Simulation summary

Crystal, Symmetry, System, Functional, Cr–neighbour distance averaged over the 6 closest atoms [Å]
Ti2Cr2CN3, Cmmm, 1 + 1 superlattice, GGA-PBEsol, 2.076